rev-vdW-DF2 predicts that the band of the C-H stretch of CH bonded to two C and Hf (10 modes per cell) at the reacting site before the step O-Hf(C5H5)2Cl* + H2O → O-Hf(C5H5)2(OH)* + HCl (earlier: HfCp2Cl2 binds at O-H and loses Cl as HCl) on alpha-cristobalite SiO₂ (101) surface carrying 4.9 × 10¹⁴ single silanols/cm² (lateral cell size 1.6 nm²) has an average length of the bonds undergoing the stretching vibration of 1.089 Å.